Computed values

BiCu2InTe4 (R-3m) by r2SCAN+rVV10 → theoretical band gap 0.0 eV
BeB2C2 (Pmc2_1) by HSE06 → theoretical band gap 0.9 eV